First-principles data

Crystal  Case  Theory  Stockholder (Hirshfeld) charge on Hf [e]  Hirshfeld partial charge on the allyl moiety [e]  Algebraically smallest sum of Hirshfeld atomic charges over one N(CH₃)₂ ligand [e]  max q_Hirshfeld(NMe2 ligand) [e]  Hirshfeld spin population on the Hf atom  Hirshfeld spin population on the C3H5 ligand
gaseous Hf(allyl)(NMe2)3⁺  doublet, cation of: (allyl)tris(dimethylamido)hafnium  ωB97X-D3(BJ)  0.67  0.06  -0.03  0.33  -0.01  0.10